{"formula": "HfNbO₄", "sg": "I4₁/amd, no. 141", "case": "-0.75% biaxial strain in the (100) plane", "xc": "PET-OMAD-S (machine-learned potential)", "cell volume per atom [A^3/atom]": 10.2}
{"formula": "Ga₂InP₂Sb", "sg": "Imm2, no. 44", "xc": "PBEsol", "cell volume per atom [A^3/atom]": 24.3}